* CaGdAlO$_{4}$ in Aem2: DFT (r2SCAN) theoretical density 6.01 g/cc, formation energy with respect to competing phases 5 meV atom⁻¹, cohesion energy 6.48 eV/atom
* Li$_{5}$Cu$_{2}$Ni$_{3}$O$_{10}$ in P-1: DFT (r2SCAN) theoretical density 4.94 g/cc, formation energy with respect to competing phases 52 meV atom⁻¹, cohesion energy 4.32 eV/atom
* SrInIO$_{6}$ in P-31c: DFT (r2SCAN) theoretical density 5.33 g/cc, formation energy with respect to competing phases -49 meV atom⁻¹, cohesion energy 4.04 eV/atom
* CaSb$_{3}$O$_{7}$ in Pnma: DFT (r2SCAN) theoretical density 5.31 g/cc, formation energy with respect to competing phases 234 meV atom⁻¹, cohesion energy 4.37 eV/atom, electronic DOS g(E$_{F}$) 0.24 per eV per atom
* bismoclite (BiOCl): rev-vdW-DF2 theoretical density 7.64 g/cc, formation energy with respect to competing phases -115 meV atom⁻¹ [expt.: density 7.7 g/cm³ (298 K)]
* BaCu2SnSe4 in Ama2: DFT (r2SCAN) theoretical density 5.43 g/cc, formation energy with respect to competing phases -1 meV atom⁻¹, cohesion energy 3.78 eV/atom [expt.: density 5.555 g/cm³ (orthorhombic, calculated from X-ray cell)]
* GaC$_{3}$NH$_{12}$ in R3m: r²SCAN+rVV10 theoretical density 1.41 g/cc, formation energy with respect to competing phases 191 meV atom⁻¹, cohesion energy 3.58 eV/atom
* Y$_{4}$PtIn in F-43m: DFT (r2SCAN) theoretical density 6.77 g/cc, formation energy with respect to competing phases 1 meV atom⁻¹, cohesion energy 4.85 eV/atom, electronic DOS g(E$_{F}$) 0.88 per eV per atom
* Fe$_{5}$Pt$_{3}$ in P4/mmm: DFT (r2SCAN) theoretical density 13.27 g/cc, formation energy with respect to competing phases 42 meV atom⁻¹, cohesion energy 5.28 eV/atom, electronic DOS g(E$_{F}$) 0.81 per eV per atom
* Sb$_{2}$O$_{2}$Se in I4/mmm: DFT (r2SCAN) theoretical density 6.94 g/cc, formation energy with respect to competing phases 160 meV atom⁻¹, cohesion energy 3.53 eV/atom
* Gd$_{4}$SiS$_{3}$ in I4/mmm: DFT (r2SCAN) theoretical density 6.83 g/cc, formation energy with respect to competing phases -17 meV atom⁻¹, cohesion energy 5.66 eV/atom, electronic DOS g(E$_{F}$) 0.37 per eV per atom
* YIn2Se4 in R-3m: r²SCAN+rVV10 theoretical density 5.16 g/cc, formation energy with respect to competing phases 112 meV atom⁻¹, cohesion energy 4.02 eV/atom, electronic DOS g(E$_{F}$) 0.51 per eV per atom